crystal & space group & system & theory & remark & result \\
\hline
low-density non-crystalline InGaZnO4 (mass density 5.24 g/cm³) & - & Zn atom (bonded to 4 O at 1.88 to 2.37 Å), defect-free, melt-quenched sample 7 & HSE06 on r²SCAN geometries & such values missed their lab check; a learned potential made the glass & ⁶⁷Zn C_Q 50.0 MHz \\
Al-for-Hf substitution at the (010)-plane 180° ferroelectric domain wall in o-phase (Pca2_1) Hf0.5Zr0.5O2 & - & with the tetragonal pattern kept and the polar layers in register, cations ordered in planes that alternate along c, at +1% biaxial strain across the polar axis, charge -1, defect at (0, 0, 0) of the non-polar parent's cell, one defect per 53 Å² of wall, wall moving with oxygen staying in its cation tetrahedron & r²SCAN+rVV10 & not checked against measurements; the wall slides freely from some places; uncorrected for its images' field, which can attract the wall & E_a for domain-wall motion past the defect (overall, easy direction) 0.543 eV; overall activation energy for the domain wall to cross the defect, harder direction 0.543 eV \\
monoclinic hafnium(IV) oxide & P21/c, no. 14 & chromium substituting for hafnium (Cr_Hf), charge 0, spin 1, about C1 symmetry, nucleus: Cr with 6 O at 1.80 to 2.28 Å, part of the defect and with the most spin & PBEsol on HSE06 geometries & - & site spin magnetisation (Voronoi-cell integration) 1.954 electrons \\
O interstitial in an amorphous In-Ga mixed oxide (In:Ga = 1:2 by moles of metal) & - & site of a peroxide dumbbell at defect charge 0, one O lying 1.93 Å from Ga and 2.58 Å from In, its partner 2.09 and 2.22 Å from two In atoms, Fermi level at E_C, half of one O2 molecule as reference & DD-PBE0 & a learned potential made the glass; not checked against measurements, and a related check on crystals missed; one site in one model & energy required to form the defect in charge state 0 0.77 eV; energy required to form the defect in charge state -2 -2.15 eV \\
amorphous In-Ga oxide (In:Ga = 2:1) & - & O atom (bonded to 3 In and 1 Ga; 3.00 Å from the defect) at interstitial H (charge -1; as a hydroxyl; nearest metals Ga at 2.3 Å, In at 2.6 Å, Ga at 2.7 Å, In at 3.0 Å and Ga at 3.5 Å) & HSE06 on r²SCAN geometries & such values missed their lab check; a learned potential made the glass; it may ionize in a larger cell; metals trap two of the electrons, and in HSE06 such forms are almost never as stable as charge +1; includes a lasting rearrangement of the glass & electric quadrupole coupling constant C_Q of the O-17 nucleus 1.54 MHz \\
wurtzite GaN & P63mc & P on N's site next to interstitial Ga, charge +3, atom: P with 5 Ga at 2.24 to 2.42 Å, part of the defect & PBEsol ΔSCF on r²SCAN geometries & such values missed their lab check, which had only other elements & P 2p core-level shift with respect to P_Ga in the +2 charge state -3.98 eV \\
ion-pair production in the gas phase (e + SbBr2(NH2) → SbBr2⁺ + NH2⁻ + e) & - & - & PBE0-D3(BJ)//ωB97X-D3(BJ) & not checked against measurements & thermochemical reaction threshold ΔE(0 K) 10.26 eV \\
Rh(CH2CHCH2)3 adsorbed on Rh(111) already carrying 5.1 H adatoms per square nanometre & - & supercell area of 1.57 nm² & RPBE//rev-vdW-DF2 & the same calculation in rev-vdW-DF2 missed its lab check on clean surfaces; it may split as it lands & adsorption energy difference from the bare surface (positive if weaker) 0.04 eV \\